Calculated properties

We ran PBEsol+DMFT on TiAgAl3 (space group P3m1, No. 156) and found that its maximum long-time d-shell magnetic moment in the paramagnetic phase is 0.277 Bohr magnetons, its maximum instantaneous local moment of a d shell is 1.710 Bohr magnetons and its quasiparticle mass enhancement is 1.172.
When a (110)-oriented surface of V3Mo2Ru (space group P4/mmm, No. 123) (slab thickness = 8.5 Å) is calculated with r2SCAN, the mean nearest-neighbour distance is 2.542 Å, the slab thickness d between the centres of the outermost atoms is 6.453 Å and the shortest interatomic distance is 2.446 Å.
When Sr3Zn2Sn4 (space group C2/m, No. 12) is calculated with PBEsol, the elastic Debye temperature θ_D is 229.8 K.
When TaW2Mo (space group Fm-3m, No. 225) is calculated with PET-OMAD-S (machine-learned potential) (remark: without LO-TO splitting), the highest phonon wavenumber at q = 0 (without LO–TO splitting) is 216 cm^-1.
When the (010) surface of Ir5Pt (space group Cmmm) (11.6 Å film) is calculated with r2SCAN+SOC (remark: doubtful), the average DOS within approximately ±0.2 eV of the Fermi level is 1.134 states/eV per atom.
We ran HSE06 on BaCaZn2Sn2 (space group P-3m1, No. 164) and found that its average DOS within approximately ±0.2 eV of the Fermi level is 0.126 states/eV per atom.
When ordered GaAs0.8Sb0.2 (space group Cm, No. 8) is calculated with LAK, the computed largest gap near E_F is 0.285 eV and the computed gap between the highest occupied and lowest unoccupied levels is 0.285 eV.
When a Cd-on-Zn substitution (next to 2 Br and 2 Cl) in ordered ZnCl1.5Br0.5 (space group Pmm2, No. 25) (substituted fraction x = 1/8) is calculated with r2SCAN+D3(BJ), the substitution energy is 0.2 eV.
We ran HSE06 on a (100)-oriented surface of Na4TlI5 (space group Immm, No. 71) (slab thickness = 9.1 Å) and found that its electron affinity χ is 2.0 eV.
We ran PBEsol on a (100)-oriented surface of YMoO3 (space group Pnma, No. 62) (slab thickness = 5.9 Å) (remark: not the ground state; doubtful) and found that its VBM depth below vacuum is 3.9 eV.
We ran rev-vdW-DF2 on a neutral Pd antisite on the Pt site in MgPtPdAu (space group Pmmm, No. 47) (pure-element reservoirs, 32-atom supercell) (remark: doubtful: it includes the strain energy of another functional's geometry) and found that its E_f is 0.0 eV.
We ran HSE06 on a (10-10)-oriented surface of CrIr2Pd (space group R-3m, No. 166) (slab thickness = 7.7 Å) and found that its average DOS within approximately ±0.2 eV of the Fermi level is 0.632 states/eV per atom.
When CaMnIn4Se8 (space group R3m, No. 160) is calculated with HSE06, the average DOS within approximately ±0.4 eV of the Fermi level is 0.092 states/eV per atom, the spin polarization P close to the Fermi level is 95.47 % and the maximum atom-resolved spin moment is 4.507 Bohr magnetons.
We ran r2SCAN+D3(BJ)-ATM on a Cl-on-S substitution (site 2 of 2) in Y4GaAsS2 (space group P2/m, No. 10) (substituted fraction x = 1/8) and found that its substitution energy is 1.2 eV.
We ran r2SCAN on a (100)-oriented surface of rutile MgF2 (slab thickness = 13.9 Å) and found that its electron affinity χ is 2.5 eV.
When a Ce-on-Y substitution (site 1 of 2) in cubic Y2O3 (substituted fraction x = 1/16) is calculated with optPBE-vdW (remark: doubtful: it includes the strain energy of another functional's geometry), the substitution energy is 0.9 eV.
When a Si-on-Sb substitution in Mg2RhNiSb2 (space group C2/c, No. 15) (substituted fraction x = 1/8) is calculated with HSE06, the average DOS within approximately ±0.4 eV of the Fermi level is 0.361 states/eV per atom.
When BaPb3Cu4Te8 (space group I4mm) is calculated with OFR2, the average DOS within approximately ±0.4 eV of the Fermi level is 0.212 states/eV per atom.
When Bi substituting for Te (site 3 of 3) in 1T'-TaTe2 (space group C2/m) (1 in 18) is calculated with r2SCAN+SOC (remark: doubtful: it includes the strain energy of another functional's geometry), the substitution energy is 1.3 eV.
When Ti2Ir5Rh (space group I4/mmm, No. 139) is calculated with LDA (remark: doubtful: it includes the strain energy of another functional's geometry), the enthalpy of mixing ΔH_mix from the Pm-3m end members TiIr3 and TiRh3 is -1.546 meV atom⁻¹.
We ran HSE06 on a Ni-on-Co substitution in K2AuCoO4 (space group Pm, No. 6) (substituted fraction x = 1/4) and found that its computed largest gap near E_F is 2.627 eV, its computed gap between the highest occupied and lowest unoccupied levels is 2.627 eV, its total spin moment m_s of the cell is 7 Bohr magnetons and its maximum atom-resolved spin moment is 1.744 Bohr magnetons.
When a nanosheet of WReS4 (space group P-1, No. 2) (2L) is calculated with HSE06+D3(BJ), the VBM depth below vacuum is 6.1 eV.
We ran PBEsol on PtSiGe (space group P4/mmm, No. 123) and found that its average DOS within approximately ±0.4 eV of the Fermi level is 0.357 states/eV per atom.
When Ti12Al2SnPb (space group P3m1, No. 156) is calculated with PET-OMAD-S (machine-learned potential), the ω_max(Γ) of the simulation cell is 313.7 cm^-1 and the enthalpy of mixing ΔH_mix from the P-3m1 end members Ti6AlSn and Ti6AlPb is 0.524 meV atom⁻¹.